- amorphous 3:2:1 indium-gallium-zinc oxide, O atom (bonded to 3 In and 1 Ga at 1.90 to 2.32 Å), quenched sample no. 4, free of defects: DFT-r2SCAN (remark: such values missed their lab check; a learned potential made the glass) NQCC C_Q for ¹⁷O 4.57 MHz, η<sub>Q</sub> 0.51
- a-In-Zn-O (cation ratio In:Zn = 1:2), O atom (neighbours Zn at 1.97 Å (which has 4 O), Zn at 2.01 Å (4 O), In at 2.15 Å (6 O), Zn at 2.20 Å (4 O); 3.18 Å from the defect) at an O vacancy (charge 0; the missing O was bonded to 2 In and 2 Zn; nearest metals In at 1.7 Å, Zn at 2.1 Å, Zn at 2.4 Å, In at 2.6 Å and Zn at 3.2 Å): DFT-r2SCAN (remark: such values missed their lab check; a learned potential made the glass; it may ionize in a larger cell) NQCC C_Q for ¹⁷O -1.68 MHz, η<sub>Q</sub> 0.62